Computed values

monoclinic barium tellurate (BaTeO4) (space group P21/c), (100) facet, O-terminated, with Ba beneath / r2SCAN / surface formation energy 0.7 J m⁻²
orthorhombic Co2Mn (021) (space group Cmcm), Mn-terminated, with Co beneath / r2SCAN / surface formation energy 2.5 J m⁻²
HfTa5C4 (space group C2/m), (20-1) surface, ending in half a plane of Ta over 2 C / r2SCAN / surface formation energy 3.5 J m⁻²
orthorhombic Sr2C3 (010) (space group Fdd2), Sr-terminated, with C beneath / r2SCAN / surface formation energy 0.7 J m⁻²
hexagonal Bi2TiZr6 (10-10) (space group P-62m), Zr-terminated, with Bi beneath / r2SCAN / surface formation energy 1.3 J m⁻²
monoclinic Au2ZnF8 (001) (space group P21/c), F-terminated, with F and Au beneath / r2SCAN / surface formation energy 0.4 J m⁻²
tetragonal RuBa3O7 (101) (space group P4/mbm), BaO-terminated, with O beneath / r2SCAN / surface formation energy 0.6 J m⁻²
BaS3 (space group P21212), (001) surface, ending in S over S and BaS / r²SCAN+rVV10 / surface formation energy 0.5 J m⁻²
downeyite (selenium dioxide), (100) facet, O-terminated, with SeO2 beneath / r²SCAN+rVV10 / surface formation energy 0.5 J m⁻²
perovskite calcium manganite (100) (space group Pnma), terminated by 2 O, with Ca beneath / r²SCAN+U / surface formation energy 1.4 J m⁻²
tetragonal Cu3Sr2O4Br2 (001) (space group I4/mmm), terminated by half a plane of Br, with Sr beneath / r2SCAN / surface formation energy 0.4 J m⁻²
trigonal Ge2Te3 (10-11) (space group P-31m), Te-terminated, with Ge beneath / r²SCAN+rVV10 / surface formation energy 0.4 J m⁻²
trigonal ordered Ge0.5Si0.5O2 (01-12) (space group P3121), O-terminated, with O beneath / r2SCAN / surface formation energy 0.9 J m⁻²
tetragonal Mg4BaGe3 (102) (space group P4/mmm), Mg-terminated, with Ge beneath / r2SCAN / surface formation energy 0.7 J m⁻²
orthorhombic Zn2Ca (011) (space group Imma), Ca-terminated, with Zn beneath / r2SCAN / surface formation energy 0.7 J m⁻²
tetragonal InMgSc6 (101) (space group P4/mmm), terminated by half a plane of ScMg, with 2 Sc beneath / r2SCAN / surface formation energy 1.4 J m⁻²
triclinic Mo2RuS4 (001) (space group P-1), S-terminated, with S and Ru beneath / r2SCAN / surface formation energy 0.3 J m⁻²
hexagonal InFeO3 (10-11), terminated by half a plane of In, with 2 O beneath / r²SCAN+U / surface formation energy 1.5 J m⁻²
YHf2N3 (space group P-3m1), (0001) surface, ending in half a plane of Y over N / r2SCAN / surface formation energy 2.2 J m⁻²
Ga4BiAs3 (space group P-43m), (100) surface, ending in half a plane of BiAs over 2 Ga / r²SCAN+rVV10 / surface formation energy 0.8 J m⁻²
monoclinic TiGaLaO5 (110) (space group C2/c), O-terminated, with LaGaO beneath / r2SCAN / surface formation energy 1.1 J m⁻²
AgB3O5 (space group Pna21), (100) surface, ending in O over O and B / r2SCAN / surface formation energy 1.2 J m⁻²
orthorhombic PdLaAs2 (110) (space group Cmcm), La-terminated, with As beneath / r2SCAN / surface formation energy 0.9 J m⁻²
alpha-dibismuth trimolybdenum dodecaoxide (010), O-terminated, with 5 O beneath / r2SCAN / surface formation energy 0.3 J m⁻²